First-principles data

1. Ru thermal ALD process Ru(EtCp)2/O3 on Ru(0001), doses: 10 Pa for 2 s then 100 Pa for 10 s, with 5 s purges: a mean-field microkinetic model on rev-vdW-DF2 (worse than guessing on published processes) (remark: this model missed its lab check; the model has no sink for the precursor's carbon, so any that stays limits growth; self-limited growth) net Ru growth per cycle (300 °C) 1.4 atoms/nm², net Ru growth per cycle (400 °C) 1.6 atoms/nm²